DFT results

[r2SCAN meta-GGA] Mg2 Pt3 Ta1(110) surface (P4/mmm, No. 123), thickness t = 8.1 Å: mean density of states in a window of roughly ±0.2 eV centred on EF = 0.549 states/eV per atom
[HSE06 hybrid DFT] Fe1 Ti4 Zn1(110) surface (P4/mmm, No. 123), thickness t = 10.4 Å: mean density of states in a window of roughly ±0.2 eV centred on EF = 0.602 states/eV per atom
[SOGGA] Cs3 O4 Pt1(100) surface (I4/mmm, No. 139), thickness t = 16.8 Å: mean density of states in a window of roughly ±0.2 eV centred on EF = 1.500 states/eV per atom
[MS0] Hf1 N3 Nb1 Ti1(11-20) surface (P3m1, No. 156), thickness t = 9.3 Å: mean density of states in a window of roughly ±0.2 eV centred on EF = 0.444 states/eV per atom